DFT results

Si(100)-(2×1), with one H on each dimer atom, carrying the product of Si-H* + MoO2Cl2 → Si-MoO2Cl* + HCl (with one of its O inserted into a bond of the surface), reaction MoOCl(μ-O)* + H2 → MoHO(μ-O)* + HCl, supercell area of 1.18 nm² by r2SCAN+rVV10 (remark: the precursor's own reaction is doubtful) → Mo-H distance of the bond formed in the reaction, in the product geometry 1.73 Å
a-HfO2 (6.7 OH/nm²) after the reaction O-H* + Mo(NtBu)2(NMe2)2 → O-Mo(NtBu)2(NMe2)* + HNMe2, reaction Mo(NtBu)2(NMe2)* + H2 → MoH(NtBu)2* + HNMe2, supercell area of 2.39 nm² by r2SCAN+rVV10 (remark: one patch of a glass that a learned potential made) → Mo-H distance of the bond formed in the reaction, in the product geometry 1.71 Å